Computed values

* tetragonal XeF2 (#139): r2SCAN+rVV10 cell volume per atom 20 A^3/atom
* tetragonal Y4InAlSi4 (#83), gap: HSE06, wavelength: 365, period: 100, width: 30, height: 150: r2SCAN, with independent particles film refractive index at 365 nm 2.56, thin-film extinction coefficient (k) at λ = 365 nm 3.17